{"formula": "t-NbLaO₄", "xc": "GGA-PBEsol", "electron effective mass [m0]": 3.23}
{"formula": "AgNO₂", "sg": "Imm2, orthorhombic", "case": "+1.2% uniaxial deformation along [100]", "xc": "r²SCAN+D3(BJ)", "electron effective mass [m0]": 1.67}
{"formula": "Bi₅SbTe₉", "case": "2D slab, strained -1% along both in-plane axes", "xc": "PBEsol+D3(BJ)", "electron effective mass [m0]": 0.10}
{"formula": "Zr₂PbBaO₆", "sg": "Pmm2, orthorhombic", "case": "-1.2% uniaxial deformation along [100]", "xc": "GGA-PBE", "electron effective mass [m0]": 0.70}
{"formula": "TiO₂", "sg": "P4₂/nmc, tetragonal", "xc": "GGA-PBE", "electron effective mass [m0]": 0.72, "expt.": "TiO2 (anatase, I41/amd): electron mass 1 m_e (single crystal)"}
{"formula": "BiSbS3", "sg": "Cm", "xc": "PBE+D3(BJ)", "electron effective mass [m0]": 0.21}
{"formula": "Zn2GaAl3O8", "sg": "Cm", "case": "+0.75% biaxial strain in the (001) plane", "xc": "PBEsol+D3(BJ)", "electron effective mass [m0]": 0.28}
{"formula": "NbAlO₄", "sg": "P4̄m2, tetragonal", "case": "pressure: 20 GPa", "xc": "LDA", "remark": "doubtful", "electron effective mass [m0]": 0.68}
{"formula": "AlInN₂", "sg": "P3m1, trigonal", "case": "biaxially strained by +1% in the (0001) plane", "xc": "AM05", "electron effective mass [m0]": 0.14}
{"formula": "AlAgS₂", "sg": "P3m1, trigonal", "xc": "PBE+D3(BJ)", "electron effective mass [m0]": 0.20}
{"formula": "Cs2LiBiBr6", "sg": "Fm-3m", "case": "+1% uniaxial strain along [111]", "xc": "RPBE", "remark": "doubtful", "electron effective mass [m0]": 0.51}
{"formula": "AlGaInP₃", "sg": "P3m1, trigonal", "case": "biaxially strained by +1% in the (0001) plane", "xc": "GGA-PBE", "electron effective mass [m0]": 0.13}